compound, symmetry, method, result
N2 S3 Y4, C2/m, r²SCAN, effective electron mass in the b direction 0.47 m_0; electron effective mass me* at 6° from a 2.2 m_0; electron effective mass along a direction 6° from the reciprocal axis c* 8.1 m_0
CsReOF6, P21/c, r²SCAN, me* at 3° from c 36 m_0; effective electron mass in the b direction 50 m_0
B2 N4 Sr3, Immm, r²SCAN, effective electron mass in the b direction 0.41 m_0; electron effective mass along [100] 0.47 m_0; electron effective mass me* along the c direction 0.78 m_0
K2CN2, C2/m, r²SCAN, electron effective mass along a direction 35° from the reciprocal axis c* 0.61 m_0; effective electron mass in the b direction 0.76 m_0; electron effective mass me* at 35° from a 0.79 m_0